cubic CaHfO3 was studied in DFT-LDA, where its effective mass of electrons equals 0.48 m_e.

Within r2SCAN meta-GGA, Sr2HfSnO6 (P4/m, No. 83) is found to have an effective mass of electrons of 0.48 m_e.

LiInCl2 (P4/mmm, No. 123) was studied in optB88-vdW, where its effective mass of electrons equals 0.40 m_e.

Within DFT (PBEsol), K2ClBr (R-3m, No. 166) (+0.5% isotropic strain within the (0001) plane) is found to have an effective mass of electrons of 0.40 m_e.

Within GFN1-xTB (tight binding), W4S5Se3 (P3m1, No. 156) is found to have an effective mass of electrons of 0.59 m_e.

Within DFT (PBE), LaYSc2O6 (Pm, No. 6) (pressure: 1.5 GPa) (remark: doubtful) is found to have an effective mass of electrons of 1.15 m_e.

ScBiAl2O6 (R3, No. 146) was studied in mBJ, where its effective mass of electrons equals 0.74 m_e.

GaAl7N8 (P3m1, No. 156) (lattice fixed to that of InAl7N8) was studied in DFT (PBEsol), where its effective mass of electrons equals 0.29 m_e.

LiBiO3 (R-3c, No. 167) was studied in WC, where its effective mass of electrons equals 0.46 m_e.

defect chalcopyrite CdAl2S4 (I-4, No. 82) (-1.2% isotropic strain within the (110) plane) was studied in PBEsol+D3, where its effective mass of electrons equals 0.27 m_e.

Within DFT-LDA, In2GaAlO6 (P-6m2) is found to have an effective mass of electrons of 0.23 m_e.

Within r2SCAN meta-GGA, SnSiO4 (P2_1/c, No. 14) is found to have an effective mass of electrons of 0.28 m_e.

Within DFT (PBE), SrPbTi2O6 (Imm2) is found to have an effective mass of electrons of 0.70 m_e.

ScBi2AlO6 (R3, No. 146) (+2% isotropic strain within the (0001) plane) was studied in DFT (PBE), where its effective mass of electrons equals 0.54 m_e.

Within rSCAN, WMoSe2Te2 (P-6m2, No. 187) (+0.75% isotropic strain within the (0001) plane) (remark: doubtful: the gap is so narrow that the bands may be inverted) is found to have an effective mass of electrons of 0.64 m_e.

SnSi6Ge7 (R3, No. 146) (+1.6% (0001) biaxial strain, out-of-plane dimension fixed) was studied in SCAN, where its effective mass of electrons equals 0.14 m_e.

Cs2AgSbCl6 double perovskite (Fm-3m) (+1% biaxial strain in the (110) plane) was studied in r2SCAN meta-GGA (remark: doubtful), where its effective mass of electrons equals 0.36 m_e.

Within DFT (PBE), Zn3S2Te (P3m1, No. 156) is found to have an effective mass of electrons of 0.13 m_e.

Ag2CO3 (C2/m) (at 2.5 GPa) was studied in r2SCAN meta-GGA, where its effective mass of electrons equals 0.49 m_e.

y-Y2Si2O7 (ε_[100] = +1%, uniaxial) was studied in DFT (PBE), where its effective mass of electrons equals 0.48 m_e.

Si5GeN8 (Cc, No. 9) (+4.5% [001]/[010] shear strain) was studied in r2SCAN meta-GGA, where its effective mass of electrons equals 0.48 m_e.

Within DFT (PBEsol), SnGe2SiO8 (Imm2, No. 44) is found to have an effective mass of electrons of 0.26 m_e.

Zr3GeO8 (Pmm2, No. 25) was studied in rSCAN, where its effective mass of electrons equals 0.51 m_e.

Within DFT (PBEsol), K5AuAs2 (P63/mmc) (-0.8% biaxial strain in the (10-10) plane) is found to have an effective mass of electrons of 0.24 m_e.

Al3PAsSb (Cm, No. 8) was studied in DFT (PBEsol), where its effective mass of electrons equals 0.32 m_e.

Within optB88-vdW, tetragonal PbTiO3 (ε_[110] = -1.6%, uniaxial) (remark: doubtful) is found to have an effective mass of electrons of 0.82 m_e.

Within rev-vdW-DF2, InGa2BN4 (P3m1, No. 156) (pressure: 12 GPa) is found to have an effective mass of electrons of 0.22 m_e.

HfZrN2O (Cm) was studied in r2SCAN meta-GGA (remark: doubtful), where its effective mass of electrons equals 1.89 m_e.

lonsdaleite Si (uniaxial [0001] strain of +2.4%, laterally clamped) was studied in rSCAN, where its effective mass of electrons equals 0.27 m_e. When unstrained Si (phase not stated) is measured, the electron mass is 0.19 m_e (lowest value of the anisotropic mass).

Na6AsPO8 (P23) (at 7.5 GPa) was studied in RPBE, where its effective mass of electrons equals 0.49 m_e.

Within r²SCAN+D3(BJ)-ATM, ScIn2AlN4 (Fmmm) is found to have an effective mass of electrons of 0.18 m_e.

Within optB88-vdW, AlScHf2O7 (C2) (remark: doubtful) is found to have an effective mass of electrons of 2.00 m_e.